Computed values

Mo at the Σ3 (111)[11̄0] symmetric tilt grain boundary of bcc W (solute coverage of one atom per 0.70 nm²) was studied in PBEsol (remark: the same calculation in r2SCAN missed its lab check), where its solute binding energy at the most stable site relative to a substitutional site in bulk W, negative if bound equals -0.11 eV.